At the PBEsol level, the (101) CoGe₂ surface (space group I4/mcm) (slab thickness = 5.6 Å) shows a density of states N(E) averaged over approximately E_F ± 0.2 eV of 0.571 states/eV per atom.

According to LDA, a neutral P vacancy defect (site 1 of 3) in Al₇P₃As₄ (space group R3m) (56 atoms per supercell, pure elements as reference) (remark: doubtful: it includes the strain energy of another functional's geometry) has a ΔE_f of 4.15 eV.

At the PET-MAD-S 1.6 (machine-learned potential) level, Cs₂SiH₆ (space group Fm3̄m) shows an elastic stiffness constant C11 of 16.71 GPa, an elastic stiffness constant C12 of 15.00 GPa and an elastic stiffness constant C44 of -5.98 GPa.

At the rVV10 level, a two-dimensional crystal of TiVPtSe₆ (space group Cm) (1L) shows a highest spin moment of any atom of 1.078 Bohr magnetons.

At the HISS level, the (100) Zr₂Sn surface (space group Pnma) (slab thickness = 5.9 Å) (remark: doubtful: it includes the strain energy of another functional's geometry) shows a surface energy per unit area of 1.71 J m-2.

At the r2SCAN+SOC level, the (100) Lu₂Ni₂In surface (space group P4/mbm) (slab thickness = 10.8 Å) shows a WF of 3.20 eV.

At the r²SCAN level, CdIn₂SnAsP₃ (space group Cm) shows an average distance from As to its 4 nearest neighbors of 2.630 angstrom and an average distance from P to its 4 nearest neighbors of 2.558 angstrom.

According to vdW-DF2, a Mn-for-Sb substitution in tetradymite-type Sb₂SeTe₂ (on 1 of 14 sublattice sites) has a total spin moment per cell of 4 Bohr magnetons and a highest spin moment of any atom of 3.922 Bohr magnetons.

According to r²SCAN, SrAg₉Zn₃ (space group P1̄) has a density of states N(E) averaged over approximately E_F ± 0.4 eV of 0.320 states/eV per atom.

According to AM05, a Zn-for-Al substitution in Rh2O3(II)-type Al₂O₃ (on 1 of 16 sublattice sites) has a total spin moment per cell of 1 Bohr magnetons and a highest spin moment of any atom of 0.174 Bohr magnetons.

According to LDA, the (100) ordered ZrIn₀.₅Al₀.₅ surface (space group I4̄m2) (slab thickness = 8.3 Å) (remark: doubtful: it includes the strain energy of another functional's geometry) has a surface energy per unit area of 1.79 J m-2.

At the r²SCAN level, HfTiAs (space group I4/mmm) shows an elastic stiffness constant C33 of 279.7 GPa, an elastic stiffness constant C44 of 67.02 GPa, a Poisson's ratio (Voigt–Reuss–Hill average) of 0.284, a polycrystalline longitudinal sound velocity of 5.119 km s⁻¹, a transverse wave speed c_T in a polycrystalline solid of 2.812 km s⁻¹ and a Debye characteristic temperature from elastic data of 361.2 K.

According to PET-MAD-S 1.6 (machine-learned potential), Ga substituting for Al (9-fold site) in PdAl5 (space group I4/mcm) (1 in 40) has a substitution energy E_sub of 0.08 eV.

At the optB88-vdW level, a neutral N interstitial defect in Ca₃LaSn₁₂ (space group P4/mmm) (32 atoms per supercell, pure elements as reference) (remark: doubtful: it includes the strain energy of another functional's geometry) shows a ΔE_f of 0.63 eV.

At the vdW-DF-C09 level, a Pd-for-Rh substitution (next to 1 Au and 6 La) in La₆Rh₂CoAu (space group R3) (on 1 of 8 sublattice sites) (remark: doubtful: it includes the strain energy of another functional's geometry) shows a substitution energy E_sub of 0.06 eV.

At the BEEF-vdW level, a neutral Zr vacancy defect in ZrNb₃C₄ (space group R3̄m) (32 atoms per supercell, pure elements as reference) shows a ΔE_f of 6.20 eV.

At the HSEsol level, the (010) TiCu₂ surface (space group Cmcm) (slab thickness = 4.5 Å) (remark: doubtful: it includes the strain energy of another functional's geometry) shows a surface energy per unit area of 1.93 J m-2.

At the BLYP level, Ti substituting for Mg in Mg2GeO4 (space group I41/amd) (1 in 8) (remark: doubtful: the moment doesn't fit the electron count, so bands are partly filled on this k-mesh) shows a total spin moment per cell of 1.209 Bohr magnetons and a highest spin moment of any atom of 1.025 Bohr magnetons.

According to vdW-DF-C09, a neutral Br interstitial in PbBrI (space group R3̄m) (24 atoms per supercell, pure elements as reference) (remark: doubtful: it includes the strain energy of another functional's geometry) has a ΔE_f of 0.01 eV.

At the LDA level, a sheet of Ga2TeSe (space group P63mc) (1 layer) (remark: doubtful) shows a conduction band minimum below the vacuum level of 4.56 eV.

According to r²SCAN, a Ta-for-Ti substitution (11-fold site) in Ti₂As (space group P31m) (on 1 of 18 sublattice sites) has a density of states N(E) averaged over approximately E_F ± 0.4 eV of 0.835 states/eV per atom.

According to PBEsol, the (110) Mg₃MoN₄ surface (space group C2/m) (slab thickness = 11.2 Å) has a calculated smallest valence-to-conduction band gap at the same k-point of 1.661 eV.

At the GAM level, the (001) surface of V3Cu2 (space group I4/mmm) (20.6 Å film) shows a density of states N(E) averaged over approximately E_F ± 0.2 eV of 0.908 states/eV per atom.

At the PBEsol+DMFT level, an O-for-N substitution (site 2 of 2) in Nb₈CN₃ (space group P3̄m1) (on 1 of 12 sublattice sites) shows a largest long-lived d-shell local moment in the paramagnetic state of 0.084 Bohr magnetons and an instantaneous d-shell moment (maximum over sites) of 1.692 Bohr magnetons.

According to r²SCAN, the (101̄0) PdNiIn₃ surface (space group P3̄m1) (slab thickness = 11.5 Å) has a density of states N(E) averaged over approximately E_F ± 0.2 eV of 0.444 states/eV per atom.

According to SOGGA, YRuGa (space group P-6m2) has a density of states N(E) averaged over approximately E_F ± 0.4 eV of 0.673 states/eV per atom.

According to rVV10, a sheet of BiTeSe4 (space group P2/m) (2 layers) has a density of states N(E) averaged over approximately E_F ± 0.2 eV of 0.529 states/eV per atom.

At the r²SCAN level, a Mn-for-Cu substitution in AuCu₃ (space group P6₃/mmc) (on 1 of 18 sublattice sites) shows a cell parameter a of 5.303 angstrom, a c of 4.334 angstrom, an average nearest-neighbor distance at the 12-coordinate dopant site of 2.667 angstrom and a per-atom volume change ΔV/V_0 of 1.106 %.

According to HISS+SOC, Sr2ScSbO6 (space group C2/m) has a calculated largest E_g near the Fermi energy of 6.934 eV and a calculated HOMO-LUMO gap of 6.934 eV.

According to TM, a neutral Se vacancy (next to 2 Te) in BaTeSe (space group Imm2) (36-atom cell, from the pure elements) (remark: doubtful: it includes the strain energy of another functional's geometry) has a ΔE_f of 1.26 eV.

At the HSE06 level, NbMoSi (space group P6̄2m) shows a calculated band gap of 0.00 eV.

At the r²SCAN level, Sc₃In₂Te₆ (space group C2/m) shows a cell volume per atom of 31.5 Å³/atom.